## V-Mo-Ni compound V₂MoNi (space group P4/mmm)
HSE12s results
calculated band gap: 0.00 eV

## CdTiTeO6 (space group P-31c)
DFT-HSE06 results
calculated smallest direct gap: 4.313 eV

## Pb4CdTe5 (space group Immm)
DFT-HSE06 results
volume: 33.3 Å³/atom

## ordered In₂.₅Al₀.₅N₂As (space group P3m1)
DFT-r2SCAN results
volume: 18.3 Å³/atom

## LuHBrI (space group P-3m1)
rev-vdW-DF2 results
calculated band gap: 3.05 eV

## oxide argyrodite Li₆PO₅Br
SG4 results
Poisson's ratio (Hill average): 0.267
longitudinal speed of sound in a polycrystal: 6.254 km/s
transverse speed of sound in a polycrystal: 3.527 km/s
elastic Debye temperature: 526.5 K

## MgYIr4 (space group F-43m)
MACE-MPA-0 (machine-learned potential) results
shear modulus (Hill average): 60.90 GPa
Young's modulus (Hill average): 165.6 GPa
elastic constant C11: 260.3 GPa
elastic constant C12: 165.4 GPa
elastic constant C44: 71.98 GPa
Poisson's ratio (Hill average): 0.360

## Zr3Pd3Al2Ga (space group Ama2)
OFR2 results
remark: doubtful: it includes the strain energy of another functional's geometry
energy of formation: -0.77 eV/atom

## ScSbSeTe₂ (space group R-3m)
HSE06+D3(BJ) results
remark: doubtful: it includes the strain energy of another functional's geometry
energy of formation: -0.86 eV/atom

## Co-Ru-Sn compound CoRu₅Sn₆ (space group C2/m), +1.2% biaxial strain in the (001) plane
DFT-HSE06 results
remark: doubtful: the cell isn't fully relaxed
calculated band gap: 0.00 eV

## Co-Al compound Co₇Al (space group Fm-3m), +1.6% biaxial strain in the (001) plane, other dimensions held
v2-sregTM results
net moment: 1.37 μB/atom

## CuMn₂IO₆ (space group R3)
DFT-PBEsol results
largest spin moment on one atom: 3.719 μB